* Rh₅Zn₄In (P4/mmm): DFT (r2SCAN) elastic stiffness constant C11 266 GPa, elastic stiffness constant C12 151 GPa, elastic stiffness constant C13 153 GPa, elastic stiffness constant C33 273 GPa, elastic stiffness constant C44 106 GPa, elastic stiffness constant C66 110 GPa